Calculated properties

Formula  Space group  System  Method  Remark  Result
YRh6Si4  #187  Pd incorporated on the Rh sublattice (4-fold site), site fraction 1/18  DFT-HSE06  -  substitution energy 0.3 eV
Cd3Hg2Se5  Cm  Sb substituting for Se (site 3 of 5), 1 in 15  DFT-HSE06  -  computed widest gap near the Fermi level 0.522 eV; computed gap between filled and empty levels 0.000 eV
TiTa4NbGe3  #146  -  PET-OMat-S (machine-learned potential)  doubtful: the cell and its end members may not have kept one structure  energy of mixing from TiNb5Ge3 and TiTa5Ge3 in the R3 structure 4.388 meV/atom
Ti4Rh5Al  P4/mmm  -  MACE-MPA-0 (machine-learned potential)  -  formation energy -0.8 eV/atom
(001)-oriented YbB12 surface  #225  slab thickness = 3.7 Å  MACE-MPA-0 (machine-learned potential)  -  surface energy 3.6 J/m2
CaRuCoAs2  #119  -  DFT (LDA)  doubtful: it includes the strain energy of another functional's geometry  formation energy -0.6 eV/atom
YZr2Pd9  #123  neutral Zr antisite on the Pd site (site 1 of 4), 24-atom simulation cell  DFT-r2SCAN  -  density of states within about 0.4 eV of the Fermi level 0.413 states/eV per atom
Y2Cu7Al  #115  neutral Cu antisite on the Al site, 40-atom simulation cell  DFT-PBEsol  -  density of states within about 0.4 eV of the Fermi level 0.513 states/eV per atom